Calculated properties

Q: What does Boltzmann transport at a constant relaxation time (r2SCAN's bands fitted to HSE06's, with spin-orbit coupling) give for the sodium tungsten phosphide Na6WP4 in P63mc (temperature: 600, bands: hse06, doping: 19)?
A: The CRTA Seebeck coefficient α at 600 K for 10¹⁹ cm⁻³ electron doping is -520 μV/K, the electron inertial (conductivity) effective mass at 600 K for n = 10¹⁹ cm⁻³ is 2.60 mₑ, the electron Fermi-surface complexity factor (carrier density 10¹⁹ cm⁻³, T = 600 K) is 1.2, the n-type PF_max (600 K, τ = 10 fs) is 17.9 μW/(cm K²), the maximum n-type power factor along the best axis at 600 K (τ = 10 fs) is 27.6 μW/(cm K²) and the n-type power factor anisotropy at 600 K (best-axis peak over worst-axis value at the same doping) is 2.1.

Q: What does r2SCAN+U give for the zinc vanadium oxide Zn2V4O9 in C2/c?
A: The elastic shear modulus is 49 GPa and the Young's modulus is 126 GPa.